Q: What does r²SCAN on r²SCAN+rVV10 geometries give for a free-standing (-111) slab of monoclinic (P21/c) HfO2 with 6 cation layers (with 2 H2O taken up on each face, doped with 1 Si for Hf per 44 Å² cell, dopants in the outermost cation layer) (remark: the same calculation in r2SCAN+rVV10 missed its lab check; includes a lasting rearrangement of the host)?
A: The E_seg (vs. middle of the slab, negative = favorable) is -1.327 eV per Si.